Calculated properties

When a short-circuited metal-insulator-metal stack (metal: Al(111), insulator: wurtzite Al$_{0.67}$Sc$_{0.33}$N(0001)) (8 cation planes thick, ordered alloy with zigzag chains of the rarer cation, fcc Al strained to fit the film, abrupt single-domain model, with 1 N removed and 1 O added for each outermost cation at its top interface, polarized toward the top interface) is calculated with r²SCAN+rVV10 (remark: not checked against measurements; an electrode reconstructed; an electrode reconstructed in the reference capacitor; includes any change in the interface's reconstruction), the energy change from the stoichiometric interface (relative to N2 and O2 at 0 K, uncorrected) is -2.20 eV per N replaced.